PBEsol run on Cd5 S6 Se1 Zn2 (No. 160) finished: computed E_gap = 1.04 eV
PBEsol run on Br2 Ca1 Cl2 Rb2 (No. 139) finished: cell volume per atom = 34.3 A^3/atom
PBEsol run on ScPtCo2 (P4/mmm), spins up-down-up-down finished: mean NN distance = 2.663 Å
HSE06+D3(BJ) run on C4H8N10O8 (P-1), -3% biaxial strain in the (001) plane (remark: doubtful) finished: electron effective mass = 4.56 m_0
mBJ run on Bi2 Ge1 Te4 (No. 166) finished: electron effective mass = 0.14 m_0
N12 run on Sc4Ir2Mg (R-3m), on the lattice of Sc4Ir2Zn finished: electronic density of states near the Fermi level (within about 0.2 eV) = 0.854 states/eV per atom
PBEsol run on Al4 As5 In2 P1 (No. 156) finished: cell volume per atom = 24.1 A^3/atom
r2SCAN run on C6 Fe1 Mn1 N6 Rb2 (No. 225), uniaxial strain ∥ [111]: +1%, transverse dimensions constant finished: electronic density of states near the Fermi level (within about 0.4 eV) = 0.258 states/eV per atom, spin polarisation of the electronic states near the Fermi level = -99.98 %, max. atomic spin moment ms = 1.008 μB, E_strained − E_unstrained = 0.273 meV per atom, uniaxial stress σ (positive in tension) = 0.836 GPa
r²SCANh run on Cd2 Se1 Te3 Zn2 (No. 38) finished: onset of the high-absorption region (α ≥ 10/μm) = 3.019 eV, 589 nm reflectivity = 22.66 %, refractive index at 589 nm = 2.805, extinction coefficient κ (λ = 589 nm) = 0.172, refractive index at 193 nm = 1.852, extinction coefficient κ (λ = 193 nm) = 2.119
vdW-DF run on C1 Cl1 La1 N2 (No. 11), (001) in-plane biaxial strain of -2.4% (remark: doubtful) finished: orientationally averaged effective hole mass (harmonic average) = 2.117 m_0
r²SCAN-L run on TaTiPt10 (Pmmm) finished: electronic density of states near the Fermi level (within about 0.4 eV) = 0.740 states/eV per atom
r2SCAN run on intermetallic RhPtNiGa (No. 216), (110) in-plane biaxial strain of +2.25% finished: net magnetization = 0.31 μ_B/atom
MACE-MPA-0 (machine-learned potential) run on Ir3Si4 (R-3m) (remark: without LO-TO splitting) finished: top zone-centre optical mode = 378 1/cm
PET-OMat-S (machine-learned potential) run on In1 Li2 Na1 Rb4 Te4 (No. 121) (remark: without LO-TO splitting) finished: top zone-centre optical mode = 214 1/cm
LDA run on scandium platinum selenide (Sc6PtSe2) (No. 189) (remark: doubtful: it includes the strain energy of another functional's geometry) finished: heat of formation = -1.07 eV/atom
MS-B86bl run on InGa2Al3As6 (P3m1) finished: computed minimum direct band gap = 0.383 eV